Computed values

[PET-MAD-S 1.6+D3(BJ) (machine-learned potential)] CdHg₄Se₄Te (010) surface [Imm2], 9.0 Å thin film: surface energy = 0.32 J/m²
[GGA-PBE] IrSi (001) surface [P2₁3], 4.7 Å thin film (remark: doubtful: it includes the strain energy of another functional's geometry): surface energy = 1.26 J/m²
[WC] wurtzite InP (112̄0) surface, 8.4 Å thin film (remark: doubtful: it includes the strain energy of another functional's geometry): surface energy = 0.59 J/m² [experiment: InP (F-43m): surface energy = 0.86 J/m² ((110) face, fracture surface energy)]
[GGA-PBEsol] Sr₂MgB₂O₆ (100) surface [C2/m], 4.0 Å thin film (remark: doubtful: it includes the strain energy of another functional's geometry): surface energy = 1.08 J/m²
[GGA-PBE] TiSi (110) surface [Fm3̄m], 7.2 Å thin film: surface energy = 1.91 J/m²
[SCAN] BaBiO₂Br (100) surface [I4mm], 4.1 Å thin film (remark: doubtful: it includes the strain energy of another functional's geometry): surface energy = 0.48 J/m²
[GGA-PBE] InAlN2 [R3m], (11-20) surface, 10.0 Å film: surface energy = 1.32 J/m²
[GGA-PBEsol] CsCl-type RbI [Pm-3m], (110) surface, 15.4 Å film: surface energy = 0.14 J/m²
[RPBE] Sc₂TaNbO₈ (001) surface [Immm], 10.3 Å thin film (remark: doubtful: it includes the strain energy of another functional's geometry): surface energy = 0.26 J/m²
[GGA-PBE] KSbSe₂ (001) surface [P2/c], 6.3 Å thin film: surface energy = 0.11 J/m²
[GGA-PBE] CdS (101̄0) surface [P6₃mc], 3.6 Å thin film: surface energy = 0.25 J/m²
[SevenNet-0 (machine-learned potential)] W₂Cr₅ (110) surface [C2/m], 12.0 Å thin film: surface energy = 3.26 J/m²